| crystal | symmetry | method | calculated least direct gap [eV] |
|---|---|---|---|
| rhombohedral BaCa3Te4 | #166 | HSE06 | 3.02 |